Calculations on Mn4AsCl5 (P2/m) with r2SCAN+U+rVV10 yield a volume of 21.8 Å³ per atom. Calculations on KScV₃O₅ (#6) with HSE06 yield a volume of 11.4 Å³ per atom. With r²SCAN, we obtain for MgVB₄ (#47) (spin-unpolarized) a volume of 8.4 Å³ per atom. With r2SCAN+rVV10, we obtain for TlPbF₃ (#167) a volume of 20.1 Å³ per atom. Calculations on MnCrVO₆ (#2) with r2SCAN+U yield a volume of 11.3 Å³ per atom. With r2SCAN+rVV10, we obtain for AgGa₅Te₈ (#111) a volume of 30.7 Å³ per atom. With r2SCAN+D4, we obtain for BiIrSe (#198) a volume of 21.1 Å³ per atom. Calculations on Lu₂ScAu₂ (#127) with r²SCAN yield a volume of 22.8 Å³ per atom. Calculations on B20-type manganese monogermanide with PBE yield a volume of 13.5 Å³ per atom. With r²SCAN, we obtain for WRe₂Ni₂Os (#11) a volume of 13.5 Å³ per atom. With r2SCAN+rVV10, we obtain for Au₂InBSe₄ (#15) a volume of 23.2 Å³ per atom. Calculations on Fe₅NiPt₂ (#115) with r²SCAN yield a volume of 13.1 Å³ per atom.